La2Li3P3 (space group R-3m) / r²SCAN+rVV10 / computed minimum direct energy gap: 0.76 eV
Ti2InCsO6 (space group P-1) / HSE / computed minimum direct energy gap: 4.86 eV